{"compound": "Pt5Rh3Ag", "space_group": "Fmm2", "method": "DFT (PBEsol)", "polycrystalline longitudinal sound velocity [km s⁻¹]": 4.709, "shear sound speed (polycrystalline) [km s⁻¹]": 2.308, "Debye temperature derived from elastic moduli [K]": 315.2}
{"compound": "RhKCs2Cl6", "space_group": "Fm-3m", "method": "MACE-MPA-0 (machine-learned potential)", "polycrystalline longitudinal sound velocity [km s⁻¹]": 2.870, "shear sound speed (polycrystalline) [km s⁻¹]": 1.614, "Debye temperature derived from elastic moduli [K]": 168.8}
{"compound": "GaAlK2Se4", "space_group": "C2", "method": "r2SCAN meta-GGA", "polycrystalline longitudinal sound velocity [km s⁻¹]": 2.900, "shear sound speed (polycrystalline) [km s⁻¹]": 1.608, "Debye temperature derived from elastic moduli [K]": 171.2}
{"compound": "Ni4ZrHf2Ge2Si2", "space_group": "Imm2", "method": "DFT (PBEsol)", "polycrystalline longitudinal sound velocity [km s⁻¹]": 5.878, "shear sound speed (polycrystalline) [km s⁻¹]": 3.404, "Debye temperature derived from elastic moduli [K]": 465.2}